Compound & Space group & System & Functional & Calculated smallest direct gap [eV] \\
\hline
ordered Si0.5Ge0.5 (010) surface & P21/m & 3.9 Å film, hydrogen-capped & HSE06 hybrid DFT & 2.817 \\
Cd2Zn2Se3Te (11-20) surface & R3m & 6.3 Å film & DFT (PBEsol) & 1.534 \\
Sn2Pt2SSe7 & Cm & atomically thin sheet, 2 layers & rVV10 & 0.792 \\
Hg2Zn3SeTe4 (11-20) surface & R3m & 6.5 Å film & HISS & 2.188 \\